Simulation summary

Within ωB97M-V//ωB97X-D3(BJ), gaseous AlCl(NiPr2) (name: chloro(diisopropylamido)aluminium) is found to have a Al 3s share of the orbital emptied by vertical ionization of 42 %, a Al 3p share of the orbital emptied by vertical ionization of 30 %, a Cl 3p share of the orbital emptied by vertical ionization of 12 %, a N 2p share of the orbital emptied by vertical ionization of 5 %, a share of the orbital emptied by vertical ionization that lies outside the free atoms' occupied shells of 6 % and a root-mean-square radius of the orbital emptied by vertical ionization of 1.8 Å. Within detailed balance with unit sticking on rev-vdW-DF2, N(CH3)3 adsorbed on W(110) (remark: this method missed its lab check on binding energies) is found to have a log10 of the desorption rate constant in s⁻¹ (200 °C) of 4.6, a log10 of the desorption rate constant in s⁻¹ (300 °C) of 6.7 and a log10 of the desorption rate constant in s⁻¹ (400 °C) of 8.1. Within DD-r2SCAN, a nearest-neighbor F_{O}–N_{O} pair in C-type yttrium oxide (lowest-energy configuration for each charge state) (remark: the pair may not be bound; the supercell may bias an open shell's anisotropy; not checked against measurements) is found to have a slope of the formation energy with tensile biaxial strain in the (001) plane (charge +3, Fermi level at the valence band top, minimum over orientations) of -127 meV/%, a slope of the formation energy with tensile biaxial strain in the (001) plane (charge +3, Fermi level at the valence band top, maximum over orientations) of 35 meV/%, a slope of the formation energy with tensile strain under uniaxial stress along [110] (charge +3, Fermi level at the valence band top, minimum over orientations) of -62 meV/% and a slope of the formation energy with tensile strain under uniaxial stress along [110] (charge +3, Fermi level at the valence band top, maximum over orientations) of 48 meV/%. the gas-phase reaction MoOCl4 + Si(OCH3)(OSiH3)3 → MoO(OSi(OSiH3)3)Cl3 + CH3Cl (second reactant: a molecular model of a methoxy group; surface modeled: silica) was studied in ωB97M-V//ωB97X-D3(BJ), where its Eckart tunneling factor at the highest transition state (100 °C) equals 1.3, its Eckart tunneling factor at the highest transition state (200 °C) equals 1.2, its Eckart tunneling factor at the highest transition state (300 °C) equals 1.1 and its Eckart tunneling factor at the highest transition state (400 °C) equals 1.1.